Simulation summary

- HfFe6Ge6-type LuMn6Sn6: GGA-PBE net spin moment 0.98 μB/atom
- GdScO3 (gadolinium scandate) [Pnma]: HSEsol net spin moment 1.40 μB/atom
- KLaHfFeO6 [F-43m]: vdW-DF-C09 net spin moment 0.20 μB/atom
- CoAl (cobalt aluminide) [Pmm2], started as Pm: r2SCAN meta-GGA net spin moment 0.59 μB/atom
- KVO2 [P4/mmm]: SCAN net spin moment 0.50 μB/atom
- ZrCrN2 [P4/mmm], +1.5% biaxial strain in the (001) plane: DFT-LDA net spin moment 0.73 μB/atom
- Fe3CoPtNi [P4mm]: revPBE net spin moment 1.80 μB/atom
- Fe2Co5Ni [P4/mmm]: GGA-PBE net spin moment 1.67 μB/atom